{"compound": "amorphous mixed oxide of indium, gallium and zinc in the atomic proportions 2:1:2", "system": "O atom (bonded to 1 In and 3 Zn; 3.52 Å from the defect) at interstitial H (charge -1; as a hydroxyl; nearest metals Zn at 2.4 Å, In at 2.5 Å, Zn at 2.7 Å, Zn at 2.7 Å and In at 2.9 Å)", "method": "LAK on r2SCAN geometries", "remark": "such values missed their lab check; a learned potential made the glass; metals trap two of the electrons, and in HSE06 such forms are almost never as stable as charge +1; includes a lasting rearrangement of the glass", "C_Q(¹⁷O) [MHz]": 2.48}
{"compound": "amorphous InGaZnO₄ with a low mass density of 5.53 g cm⁻³", "system": "O atom (bonded to 3 Ga; 1.74 Å from the defect) at interstitial H (charge -1; as a hydroxyl; nearest metals Ga at 2.4 Å, In at 2.6 Å, In at 2.7 Å, Ga at 2.7 Å and Ga at 2.9 Å)", "method": "LAK on r2SCAN geometries", "remark": "such values missed their lab check; a learned potential made the glass; metals trap two of the electrons, and in HSE06 such forms are almost never as stable as charge +1; the sign means little, as η is near 1", "C_Q(¹⁷O) [MHz]": -4.39}
{"compound": "amorphous mixed oxide of indium, gallium and zinc in the atomic proportions 10:1:1", "system": "O atom (bonded to 4 In; 3.93 Å from the defect) at an O vacancy (charge 0; the missing O was bonded to 4 In; nearest metals In at 2.0 Å, In at 2.0 Å, In at 2.5 Å, In at 3.0 Å and Zn at 3.4 Å)", "method": "r²SCAN", "remark": "such values missed their lab check; a learned potential made the glass; it may ionize in a larger cell", "C_Q(¹⁷O) [MHz]": -2.06, "η (EFG)": 0.79}
{"compound": "amorphous mixed oxide of indium, gallium and zinc in the atomic proportions 1:4:1", "system": "O atom (bonded to 3 Ga; to 4 Ga without the defect; 2.56 Å from the defect) at an O vacancy (charge +2; the missing O was bonded to 2 In and 1 Ga; nearest metals Ga at 2.2 Å, In at 2.5 Å, In at 2.6 Å, Ga at 3.1 Å and In at 3.4 Å)", "method": "r²SCAN", "remark": "such values missed their lab check; a learned potential made the glass", "C_Q(¹⁷O) [MHz]": 5.35, "η (EFG)": 0.38}